DFT results

r²SCAN+rVV10 gives centrosymmetric orthorhombic (Pbcn) HfO2 with Ca dopants on 3.12% and W dopants on 3.12% of the metal sites (zero stress, one Hf30CaWO64 special quasirandom structure (SQS)) a mean Bader charge of Ca of 1.59 e, a mean Bader charge of Hf of 2.74 e, a mean Bader charge of W of 3.17 e and a mean Bader charge of O of -1.36 e.